DFT results

Within r2SCAN, La$_{2}$Sn$_{3}$ (P$\bar{1}$, No. 2) is found to have a PDOS(E$_{F}$) of lanthanum 5d orbitals per eV per atom of La of 0.56, a PDOS(E$_{F}$) of lanthanum 4f orbitals per eV per atom of La of 0.074, a PDOS(E$_{F}$) of tin 5s orbitals per eV per atom of Sn of 0.023 and a PDOS(E$_{F}$) of tin 5p orbitals per eV per atom of Sn of 0.24. K2YNb5O15 (P4/mbm) was studied in r2SCAN, where its ab-plane effective electron mass equals 3.0 m₀ and its electron effective mass along [001] equals 0.48 m₀. BaCuScTeSe$_{2}$ (Cmcm, No. 63) was studied in r2SCAN+rVV10, where its E$_{f}$ equals -1.58 eV/atom. Within r2SCAN, Ti$_{3}$CoNi$_{2}$ (P4/mmm, No. 123) is found to have an unscreened free-electron (Drude) plasma energy of 4.55 eV, an unscreened plasma energy (minimum over polarisation directions) of 3.63 eV, an energy of the lowest plasmon mode of 15.60 eV, a solar absorptance at zero transmittance of 45 %, a visible light transmission (VLT) through a 10 nm film of 29 % and a width of the energy range where the principal components of Re ε differ in sign of 0.00 eV. Within r2SCAN+rVV10, SnH$_{2}$I$_{2}$ (C2/m, No. 12) is found to have a number of electrons in occupied 5s states per Sn atom of 1.9, an occupied Sn 5s band centre relative to the VBM of -5.72 eV, a number of electrons in occupied 5p states per Sn atom of 1.7, a number of electrons in occupied 1s states per H atom of 1.0, an occupied H 1s band centre relative to the VBM of -5.70 eV and a number of electrons in occupied 5p states per I atom of 5.2. Within r2SCAN+U, MnGe(SO$_{4}$)$_{3}$ (R3c, No. 161) is found to have a Bader partial charge averaged over Mn sites of 1.67 e, a Bader partial charge averaged over Ge sites of 2.69 e, a Bader partial charge averaged over S sites of 4.11 e and a Bader partial charge averaged over O sites of -1.39 e. Within r2SCAN, La$_{2}$Rh$_{3}$CuGe$_{4}$ (P$\bar{4}$m2, No. 115) is found to have an average volume of lanthanum atoms by Bader partitioning of 21.0 Å^3, an average volume of rhodium atoms by Bader partitioning of 20.2 Å^3, an average volume of copper atoms by Bader partitioning of 14.8 Å^3 and an average volume of germanium atoms by Bader partitioning of 17.2 Å^3. SrZn$_{6}$Ga$_{2}$ (P4/mmm, No. 123) was studied in r2SCAN, where its Ga NQCC (absolute value) equals 18.1 MHz and its highest Ga NQR frequency equals 9.06 MHz. Within r2SCAN, Y$_{4}$PtCu$_{3}$ (Pmm2, No. 25) is found to have a Bader partial charge averaged over Y sites of 1.57 e, a Bader partial charge averaged over Pt sites of -2.09 e and a Bader partial charge averaged over Cu sites of -1.40 e. Cs$_{4}$KMn$_{3}$Br$_{12}$ (Im$\bar{3}$m, No. 229) was studied in r2SCAN+U+rVV10, where its minimum Mn–Br interatomic distance equals 2.50 angstrom, its minimum K–Br interatomic distance equals 2.99 angstrom and its minimum Cs–Br interatomic distance equals 3.88 angstrom. Li$_{3}$La$_{2}$AlSn$_{4}$ (P$\bar{4}$m2, No. 115) was studied in r2SCAN, where its computed electronic band gap equals 0.00 eV. Within r2SCAN+U, CuNiGaF$_{6}$ (P$\bar{3}$1c, No. 163) is found to have an electron effective mass of 0.50 m₀. ordered K$_{1.5}$Na$_{0.5}$NpTe$_{3}$ (C2/m, No. 12) was studied in r2SCAN+rVV10, where its cell volume per atom equals 35.9 Å³/atom. C$_{8}$H$_{14}$N$_{4}$O (P$\bar{1}$, No. 2) was studied in r2SCAN+rVV10, where its dE_g/dP equals -11.6 meV/GPa, its computed band-gap deformation potential dE_g/d ln V equals 0.13 eV, its computed volume deformation potential of the minimum direct band gap equals 0.50 eV and its incompressibility K equals 11.2 GPa. K$_{2}$MnU$_{3}$O$_{11}$ (R$\bar{3}$c, No. 167) was studied in r2SCAN+U, where its ab-plane effective electron mass equals 44 m₀. SrNi$_{4}$P$_{3}$ (P4/mmm, No. 123) was studied in r2SCAN, where its worst-axis resistivity scaling figure of merit ρ$_{0}$ × λ equals 52.8 ×10⁻¹⁶ Ω m².